Within optB86b-vdW on r2SCAN geometries, Mo migration by the vacancy mechanism in Ru2Al3 (I4/mmm) (on Al's site, paired with a vacancy of Al) (remark: not checked against measurements; activation energies built on it missed their lab check) is found to have a migration barrier within the (001) plane of 1.00 eV, an upper bound on the migration barrier for three-dimensional diffusion of 3.65 eV and a highest transition-state energy among the impurity hops, referenced to the ground-state impurity–vacancy complex of 1.00 eV. the surface dissociation step N₂(ad) → 2 N(ad) on platinum(111) was studied in rev-vdW-DF2, where its nitrogen–nitrogen distance in the transition structure (bond being broken) equals 1.85 Å, its magnitude of the imaginary frequency at the transition state in the rigid-slab approximation equals 504 cm-1, its q_ads(TS), net Bader charge equals -0.90 e and its change in forward activation energy on including zero-point energy equals -0.07 eV.